DFT results

We ran HSE06 + one-dimensional multiphonon theory on chlorine on a lattice site (Cl_C) in carbon [Fd3̄m] (net spin 2 μB at charge +1 and 3 μB at charge 0) (remark: the spin is unsure; the carrier changes its orbital on the way; from an extrapolated curve; other routes probably dominate; such values missed their lab check badly, and real capture can be far faster) and found that its σp(T = 450 K) for direct multiphonon capture of a hole at a defect of charge 0 is 9.7e-24 cm² and its direct multiphonon hole capture coefficient at 300 K for the defect in charge state 0 is 1.8e-17 cm³/s.